First-principles data

Task: estimate the ωB97M-V//ωB97X-D3(BJ) result for vapor-phase SiH2 insertion into a bond of SiH2I2 producing SiH3SiHI2.
Answer: ΔrH(298 K) -226.9 kJ mol⁻¹, free enthalpy of reaction ΔrG at 100 °C and 1 bar -172.2 kJ mol⁻¹, free enthalpy of reaction ΔrG at 200 °C and 1 bar -157.0 kJ mol⁻¹, free enthalpy of reaction ΔrG at 300 °C and 1 bar -142.0 kJ mol⁻¹ and free enthalpy of reaction ΔrG at 400 °C and 1 bar -127.0 kJ mol⁻¹